1. gaseous GeFI2, name: fluorodiiodogermyl radical: ωB97M-V//ωB97X-D3(BJ) (remark: not checked against measurements; probably a little low, as the bonds to iodine come out too short) vertical electron affinity 2.99 eV, vertical detachment energy of the anion 4.09 eV
2. gaseous CCl2BrI, name: bromodichloroiodomethane: B2GP-PLYP-D3(BJ)//ωB97X-D3(BJ) (remark: not checked against measurements) vertical electron affinity 0.75 eV, adiabatic EA 1.76 eV